DFT results

Calculations on tetragonal (P42/nmc) HfO2 with Eu on 6.25% of the cation sites and compensating vacancies on 1.56% of the O sites (stress-free, one quasi-random Hf30Eu2O63 cell) with r2SCAN+rVV10 (remark: the tetragonal cell is distorted, and is tetragonal only on average) yield a mean atomic charge of Eu from Bader analysis of 2.23 e, a mean atomic charge of Hf from Bader analysis of 2.73 e and a mean atomic charge of O from Bader analysis of -1.37 e.